DFT results

| Crystal | Space group | Method | Remark | Bulk modulus [GPa] |
|---|---|---|---|---|
| ordered In0.875Al0.125P | Amm2, orthorhombic | GGA-PBEsol | - | 69 |
| InFeRh4Al2 | P4/mmm, tetragonal | MACE-MPA-0 (machine-learned potential) | not the ground state | 191 |